Calculated properties

Compound	Symmetry	Method	Remark	Magnetic moment [μB/atom]
KHg4Ga5S12	P1	r2SCAN	-	0.00
MoOsB₄	Pmmn	r2SCAN	-	0.00
Co₈Pt₃	C2/m	r2SCAN	-	1.49
Y4ON3	Pm-3m	r2SCAN	-	0.00
Cs₄MgS₃	P2₁	r2SCAN+rVV10	-	0.00
hexagonal Laves phase MgCo₂	-	r2SCAN	-	1.07
Ta₂NiS₆	Cc	r2SCAN+rVV10	-	0.00
Zn₃N₂ (trizinc dinitride)	Ia3̄	OFR2	-	0.00
Rb₃Li₂SiAs₃	C2/m	HSE06+D3	-	0.00
Ba₂Ge	Fm3̄m	r2SCAN	-	0.00
YBeSiO₄(OH)	P2₁/c	r2SCAN	-	0.00
SrAl₂Te₂SeS	R3m	r2SCAN	-	0.00
B₁₅PN₁₆	R3m	HSE06+D3	-	0.00
LaLu(BO₃)₂	P2₁/m	r2SCAN	-	0.00
Li₂In	P6/mmm	r2SCAN	-	0.00
Ta₂PtC₂	I4/mmm	PBEsol	-	0.00
Zr6Pt7Ga16	Fm-3m	r2SCAN	-	0.00
KV₂O₅	Pmmn	PBEsol	-	0.00
MgSiP2	P-4m2	r2SCAN	-	0.00
La12H(NH)(NH2)3As10	P1	r2SCAN+D4	-	0.00
B2SO6	C2	r2SCAN+rVV10	-	0.00
LiBeSb	P6₃mc	r2SCAN+rVV10	-	0.00
Hf₆Ti₂N₉	Immm	r2SCAN	-	0.00
Co₁₀Ge₃Si₇	Pmc2₁	r2SCAN	-	0.00
TlCu₂Se₂	I4/mmm	r2SCAN	-	0.00
Na₂Ir₃O₉	Cmcm	r2SCAN	-	0.00
EuGe₁₅SiTe₃₁	P1	r2SCAN+rVV10	the magnetic order is undecided	0.15
In₂AsP	I4̄2d	r2SCAN+rVV10	-	0.00
PbThO₄	P2/c	HSE06+D3	-	0.00
MnC₄O₅N	C2/c	r2SCAN+rVV10	-	0.00
Co₂GeO₆	P4₂/mnm	r2SCAN	-	0.22
NiCu2N	P4/mmm	r2SCAN	-	0.21